r2SCAN+rVV10 predicts that I-42m Cu2CdGeTe4(001) on P4/nmm CaHCl(001) has a work of interfacial separation of 0.20 J m-2, a shortest film–substrate distance of 2.86 angstrom and an interfacial dipole of 0.38 eV.